First-principles data

Task: estimate the B2GP-PLYP-D3(BJ)//ωB97X-D3(BJ) result for the gas-phase ion-pair formation e⁻ + ReO2(OMe) → ReO(OMe)⁺ + O⁻ + e⁻ (remark: not checked against measurements).
Answer: reaction threshold energy from thermochemistry at 0 K 13.80 eV

Q: What does r2SCAN-D4//ωB97X-D3(BJ) give for the gas-phase dissociative electron attachment e⁻ + SeHPh → SeH⁻ + Ph (remark: not checked against measurements)?
A: The reaction threshold energy from thermochemistry at 0 K is 0.90 eV.

Q: What does B2GP-PLYP-D3(BJ)//ωB97X-D3(BJ) give for the loss of Cl⁻ from GeFCl3 on gas-phase electron attachment to leave neutral GeFCl2 (remark: not checked against measurements)?
A: The reaction threshold energy from thermochemistry at 0 K is 0.33 eV.

Q: What does PBE0-D3(BJ)//ωB97X-D3(BJ) give for the gas-phase dissociative ionization e⁻ + GaMe(NH2) → Ga(NH2) + CH3⁺ + 2 e⁻ (remark: not checked against measurements)?
A: The reaction threshold energy from thermochemistry at 0 K is 11.14 eV.

Task: estimate the r2SCAN-D4//ωB97X-D3(BJ) result for the gas-phase dissociative ionization e⁻ + GaMeI2 → GaI2⁺ + CH3 + 2 e⁻ (remark: not checked against measurements).
Answer: reaction threshold energy from thermochemistry at 0 K 10.22 eV

Q: What does r2SCAN-D4//ωB97X-D3(BJ) give for the gas-phase dissociative electron attachment e⁻ + ZnMe(hmds) → Zn(hmds)⁻ + CH3 (hmds: bis(trimethylsilyl)amido) (remark: not checked against measurements)?
A: The reaction threshold energy from thermochemistry at 0 K is 1.39 eV.

Task: estimate the ωB97M-V//ωB97X-D3(BJ) result for the gas-phase dissociative electron attachment e⁻ + InH2(OiPr) → InH2 + OiPr⁻ (remark: not checked against measurements).
Answer: reaction threshold energy from thermochemistry at 0 K 1.66 eV

Q: What does ωB97M-V//ωB97X-D3(BJ) give for dissociative ionization of gaseous Si2H5(NiPr2) by electron impact to give SiH2(NiPr2) + SiH3⁺ + 2 e⁻ (parent molecule: (diisopropylamino)disilane) (remark: not checked against measurements)?
A: The reaction threshold energy from thermochemistry at 0 K is 11.15 eV.

Task: estimate the r2SCAN-D4//ωB97X-D3(BJ) result for the gas-phase dissociative ionization e⁻ + Si(OH)2(OEt) → Si(OH)2⁺ + OEt + 2 e⁻ (remark: not checked against measurements; a structure keeps a stray imaginary mode).
Answer: reaction threshold energy from thermochemistry at 0 K 11.70 eV

Q: What does ωB97M-V//ωB97X-D3(BJ) give for the gas-phase ion-pair formation e⁻ + GeCl2(NEt2) → GeCl2⁻ + NEt2⁺ (rearranged) + e⁻ (remark: not checked against measurements)?
A: The reaction threshold energy from thermochemistry at 0 K is 4.80 eV.

Q: What does ωB97M-V//ωB97X-D3(BJ) give for the gas-phase dissociative electron attachment e⁻ + As(vinyl)2 → As(vinyl) + C2H3⁻ (remark: not checked against measurements)?
A: The reaction threshold energy from thermochemistry at 0 K is 2.38 eV.

Q: What does PBE0-D3(BJ)//ωB97X-D3(BJ) give for the gas-phase electron-impact dissociative ionization WO2(OH)2 + e⁻ → O⁺ + WO(OH)2 + 2e⁻ (remark: not checked against measurements)?
A: The reaction threshold energy from thermochemistry at 0 K is 20.84 eV.

Q: What does ωB97M-V//ωB97X-D3(BJ) give for dissociative ionization of gaseous NiCl(OH) by electron impact to give NiCl + OH⁺ + 2 e⁻ (remark: not checked against measurements; an electronic state is unsure)?
A: The reaction threshold energy from thermochemistry at 0 K is 16.61 eV.

Task: estimate the CCSD(T)//ωB97X-D3(BJ) result for the gas-phase dissociative ionization e⁻ + InH(OMe) → In(OMe)⁺ + H + 2 e⁻ (remark: not checked against measurements).
Answer: reaction threshold energy from thermochemistry at 0 K 9.20 eV

Q: What does ωB97M-V//ωB97X-D3(BJ) give for dissociative electron ionisation of an isolated PdI2 molecule into PdI⁺, atomic iodine and 2 outgoing electrons (remark: not checked against measurements; unsure, as CCSD(T) disagrees; includes a large, rough spin-orbit shift; a ground state's spin is unsure)?
A: The reaction threshold energy from thermochemistry at 0 K is 9.97 eV.

Q: What does r2SCAN-D4//ωB97X-D3(BJ) give for the gas-phase ion-pair formation e⁻ + AlCl2(dmae) → AlCl(dmae)⁺ + Cl⁻ + e⁻ (dmae: 2-dimethylaminoethoxo) (remark: not checked against measurements)?
A: The reaction threshold energy from thermochemistry at 0 K is 7.44 eV.